Computed values

TiPtSi (Pnma) by HSE06 → computed gap between filled and empty levels 0.090 eV
TiSnSe₄ (P3m1), Al-on-Sn substitution (AlSn), 1 out of 4 by rVV10 → computed gap between filled and empty levels 0.000 eV
GaAlNP (P3m1) by HSE06 (remark: doubtful: the step to a band edge, which was taken from another method's bands, may not hold here) → computed gap between filled and empty levels 0.000 eV
Ge₂SbAsTe₅ (P3m1), neutral Sb interstitial (Sbᵢ), 36-site supercell by optB88-vdW → computed gap between filled and empty levels 0.000 eV
Ge₂S₃Se, 2D form by PBEsol → computed gap between filled and empty levels 0.152 eV
vacancy-ordered double perovskite cesium hexachloroplatinate(IV) (Fm-3m), neutral missing Pt atom (VPt), 36-site supercell by LDA → computed gap between filled and empty levels 0.485 eV
W₂SSeTe₂ (P3m1), neutral missing W atom (VW) (next to 3 S and 3 Te), 24-site supercell by HSE03 → computed gap between filled and empty levels 0.000 eV
Ge₂InSbSe₅ (P3m1), Pb-on-Sb substitution (PbSb), 1 out of 4 by rev-vdW-DF2 → computed gap between filled and empty levels 0.000 eV
GeSi₂ (Cm), As-on-Ge substitution (AsGe) (site 4 of 4), 1 out of 12 by PBEsol → computed gap between filled and empty levels 0.000 eV
MoTe₂ (molybdenum(IV) telluride), neutral missing Mo atom (VMo) in a sheet, 36-site supercell by HSE06 → computed gap between filled and empty levels 0.501 eV, net spin moment of the cell 2 μB, largest spin moment on one atom 0.463 μB
Sb₂Se₂Te (R-3m), P-on-Te substitution (PTe), 1 out of 7 by revPBE+D3(BJ) → computed gap between filled and empty levels 0.000 eV
Cu₂GaAlSe₄ (I-4), Pb-on-Cu substitution (PbCu) (site 2 of 2), 1 out of 8 by PW91 → computed gap between filled and empty levels 0.000 eV
strontium acetylide-II (C2/c), neutral missing C atom (VC), 24-site supercell by HSE06@PBE → computed gap between filled and empty levels 1.223 eV, net spin moment of the cell 2 μB, largest spin moment on one atom 0.472 μB
GaAl₂PAs₂ (P3m1), neutral P interstitial (Pᵢ), 24-site supercell by B3LYP → computed gap between filled and empty levels 0.000 eV
In₂Al₂P₃Bi (Pm) by LDA → computed gap between filled and empty levels 0.098 eV
Ga3AsSb2 (Cm), neutral Ga vacancy (next to 1 As and 3 Sb), 30-atom cell by PBE → computed gap between filled and empty levels 0.000 eV